Computed values

According to PBEsol, the P adatom on the (0001) surface of hexagonal Ru [P6₃/mmc, no. 194] (unreconstructed, with the B step (close-packed, with a triangular microfacet), on the vicinal (01-19) surface with terraces 10.5 Å wide on average, between A and B steps in turn, one P per 8.1 Å of step, with P in the terrace's middle, in an fcc hollow, bonded to 3 Ru of the terrace) (remark: not checked against measurements; on a coarse k-mesh; may be a saddle) has an energy relative to the most stable mid-terrace site of 0.31 eV.